{"compound": "TiCu2Al", "space_group": "Fm-3m", "system": "+1.6% biaxial strain in the (001) plane", "method": "r2SCAN", "N(E) within ~0.2 eV of EF [states/eV per atom]": 0.405, "mean Fermi velocity ⟨vF⟩ [10⁵ m/s]": 5.182, "ΔE vs. the undeformed cell [meV atom⁻¹]": 2.604, "mean biaxial stress (tension positive) [GPa]": 2.350}
{"compound": "Ag3In3Te5Se", "space_group": "Cm", "method": "HSE06", "V/N [Å3/atom]": 27}
{"compound": "monoclinic Cu₂Ga₂STe₃", "space_group": "C2, no. 5", "method": "r²SCAN+SOC", "calculated direct gap Eg,dir [eV]": 0.675}
{"compound": "tetragonal In₃GaAs₄", "space_group": "P4̄m2, no. 115", "method": "PBEsol", "E_form [eV/atom]": -0.2}